DFT results

hybrid DFT (HSE06) predicts that LiUN2 (I41/amd) has a largest local magnetic moment (spin contribution) of 1.064 μB. DFT (PBEsol) gives Co2Cu2Al3 (I4mm) an a of 2.846 Å and a c lattice constant of 20.42 Å. TM gives a thin (010)-oriented layer of Co2LaZn5 (about 7 Å thick (on the ordered crystal's own axes), with Ag for the outermost Zn) (remark: doubtful) a DOS near EF (about ±0.2 eV) of 0.691 states/eV per atom. hybrid DFT (HSE06) gives Ag2CdGeSTe3 (Cm, #8) a computed E_gap of 0.70 eV.